Br5IMoY (space group F222) was studied in HSE06, where its computed direct band gap equals 3.32 eV.
CuDyRb2Se3 (space group R-3m) was studied in HSE06 (remark: 4f levels left out), where its computed direct band gap equals 1.64 eV.
Within HSE06, DyKO2 (space group R-3m) (remark: 4f levels left out) is found to have a computed direct band gap of 5.60 eV.
Within HSE06, Ca2Mo3O8 (space group R3m) is found to have a computed direct band gap of 2.20 eV.